{"formula": "monoclinic HfO2", "case": "magnesium-for-hafnium substitution neighboring a sulfur-for-oxygen substitution, charge +2, on the O site with 3 Hf at 2.04 to 2.14 Å", "xc": "DFT-r2SCAN", "Bader charge of one O atom 3.2 Å from the defect center [e]": -1.30, "Bader charge of one O atom 3.3 Å from the defect center [e]": -1.30, "Bader charge of one O atom 3.5 Å from the defect center [e]": -1.30, "mean Bader charge on 2 Hf atoms at 3.6 Å from the defect centre [e]": 2.63, "Bader charge of one O atom 3.7 Å from the defect center [e]": -1.36, "Bader charge of one O atom 3.8 Å from the defect center [e]": -1.37}
{"formula": "bare GaN (10-10) substrate", "case": "O atom (in HO2; bonded to O, and to Ga of the surface) of reacted H2O2 (split into HO2 (on Ga) and H (on N)), coverage 1.01 per nm²", "xc": "r²SCAN on r²SCAN+rVV10 geometries", "remark": "other products may be lower; less sure, as electrons probably drifted into a level that the hole pulls down", "QTAIM charge of O in the presence of the core hole, including the hole's charge [e]": -0.32, "Bader electrons gained by the adsorbate upon core-hole creation (overestimates the charge transfer)": 0.57}
{"formula": "HfZrO4", "sg": "Pc", "case": "La on Zr's site next to Y on Hf's site, polar orthorhombic phase, Hf and Zr in alternate (001) planes, charge 0, atom: O with 1 Hf at 2.06 Å, 1 Zr at 2.15 Å, 1 La at 2.27 Å and 1 Y at 2.29 Å, 2.3 Å from the defect", "xc": "DFT-r2SCAN", "ground-state Bader charge of O [e]": -1.33, "shift in the QTAIM atomic charge of O from its value in the defect-free crystal [e]": 0.01}
{"formula": "sphalerite-type ZnS(110) with one H2S for each top-layer Zn, one third of them dissociated into SH and H", "case": "O atom (in HO2; bonded to H and O; donating an H bond to S) of reacted O3 (split into HO2 (with H from the slab, on S) and HOS (with SH from the slab, on Zn)), coverage 0.82 per nm²", "xc": "r²SCAN on r²SCAN+rVV10 geometries", "remark": "the surface is metastable, as it has a lower form; other products may be lower", "Bader charge on O in the ground state [e]": -0.60}
{"formula": "hexagonal La2O3", "case": "fluorine-for-oxygen substitution neighboring a silicon-for-lanthanum substitution, charge 0, on the O site with 4 La at 2.37 to 2.45 Å", "xc": "DFT-r2SCAN", "mean Bader charge on 2 O atoms at 4.0 Å from the defect centre [e]": -1.37, "Bader charge of one O atom 4.1 Å from the defect center [e]": -1.44, "mean Bader charge on 2 La atoms at 4.1 Å from the defect centre [e]": 2.07, "mean Bader charge on 2 La atoms at 4.6 Å from the defect centre [e]": 2.09, "mean Bader charge on 2 La atoms at 5.4 Å from the defect centre [e]": 2.08}
{"formula": "alpha-Al2O3", "sg": "R-3c", "case": "C on Al's site next to La on Al's site, charge +1", "xc": "DFT-r2SCAN", "Bader charge of one O atom 1.2 Å from the defect center [e]": -1.36, "Bader charge of one O atom 1.8 Å from the defect center [e]": -1.50, "Bader charge of one O atom 2.1 Å from the defect center [e]": -1.38, "mean Bader charge on 2 O atoms at 2.4 Å from the defect centre [e]": -1.63, "Bader charge of one O atom 2.7 Å from the defect center [e]": -1.39, "Bader charge of one O atom 2.9 Å from the defect center [e]": -1.59}
{"formula": "adsorbate-free Rh(111)", "case": "O atom (bonded to C; O-C 1.18 Å; one of 4 alike) of intact adsorbed dicobalt hexacarbonyl tert-butylacetylene, coverage 1.01 per nm²", "xc": "r²SCAN on r²SCAN+rVV10 geometries", "remark": "partly dissociated, with a bond stretched by over 18%; at best metastable, as a reacted form is lower", "Bader charge on O in the ground state [e]": -1.15, "QTAIM charge of O in the presence of the core hole, including the hole's charge [e]": -0.75, "Bader electrons gained by the adsorbate upon core-hole creation (overestimates the charge transfer)": 0.90, "max–min spread in initial-state O 1s chemical shifts among like atoms [eV]": 0.19}
{"formula": "(101) face of alpha-cristobalite (SiO2) bearing 4.9 NH2 groups per square nanometer", "case": "O atom (in O2; bonded to O; accepting an H bond from N) of reacted O3 (split into H2NO (with NH2 from the slab, with no bond to the surface) and O2 (on Si)), coverage 0.61 per nm²", "xc": "r²SCAN on r²SCAN+rVV10 geometries", "remark": "one of several forms of this termination; the surface is metastable, as it has a lower form; other products may be lower", "Bader charge on O in the ground state [e]": -0.21}
{"formula": "MgO", "sg": "Fm-3m", "case": "Ni on Mg's site, charge +2, atom: O with 1 Ni at 1.93 Å and 5 Mg at 2.12 to 2.35 Å, 1.9 Å from the defect", "xc": "DFT-r2SCAN", "ground-state Bader charge of O [e]": -1.39, "shift in the QTAIM atomic charge of O from its value in the defect-free crystal [e]": 0.28}
{"formula": "p(2×2)-O/Pt(111) (0.25 ML, fcc hollow)", "case": "O atom (in OH; bonded to H, and to Pt of the surface) of reacted acetic acid (split into C2H3O (on O and Pt) and OH (on Pt)), coverage 0.94 per nm²", "xc": "r²SCAN on r²SCAN+rVV10 geometries", "remark": "other products may be lower", "Bader charge on O in the ground state [e]": -0.99, "QTAIM charge of O in the presence of the core hole, including the hole's charge [e]": -0.75, "Bader electrons gained by the adsorbate upon core-hole creation (overestimates the charge transfer)": 0.60}
{"formula": "bixbyite In2O3", "sg": "Ia-3", "case": "magnesium-for-indium substitution neighboring a tungsten-for-indium substitution, charge +2, on the In site with 6 O at 2.18 Å and the In site with 6 O at 2.13 to 2.23 Å, atom: O with 1 W at 1.85 Å and 2 In at 2.29 to 2.42 Å, 1.9 Å from the defect", "xc": "DFT-r2SCAN", "ground-state Bader charge of O [e]": -1.17, "shift in the QTAIM atomic charge of O from its value in the defect-free crystal [e]": 0.12}